Calculated properties

LaFeCo2 in #166 / PBEsol+SOC / average DOS within approximately ±0.2 eV of the Fermi level: 1.193 states/eV per atom / max. atomic spin moment ms: 2.137 Bohr magnetons / largest magnitude of the atomic orbital moment μL: 0.054 Bohr magnetons